RbFeF6 [R-3] was studied in r2SCAN, where its elastic constant C44 equals 4.89 GPa, its largest spin moment on one atom equals 2.508 μB, its Poisson's ratio (Hill average) equals 0.282, its longitudinal speed of sound in a polycrystal equals 2.957 km/s, its transverse speed of sound in a polycrystal equals 1.629 km/s and its elastic Debye temperature equals 221.4 K.

Within MACE-MPA-0 (machine-learned potential), TaVN [P4/nmm] is found to have an elastic constant C44 of 93.90 GPa, a Poisson's ratio (Hill average) of 0.312, a longitudinal speed of sound in a polycrystal of 6.045 km/s, a transverse speed of sound in a polycrystal of 3.160 km/s and an elastic Debye temperature of 463.6 K.

Within PET-OMat-S (machine-learned potential), Ga$_{2}$CuV [P4/mmm] is found to have an elastic constant C44 of 71.25 GPa, a Poisson's ratio (Hill average) of 0.287, a longitudinal speed of sound in a polycrystal of 5.309 km/s, a transverse speed of sound in a polycrystal of 2.902 km/s and an elastic Debye temperature of 402.6 K.

Within SevenNet-l3i5+D3(BJ) (machine-learned potential), LaFI$_{2}$ [P6$_{3}$/mmc] is found to have an elastic constant C44 of 4.88 GPa and a Poisson's ratio (Hill average) of 0.307.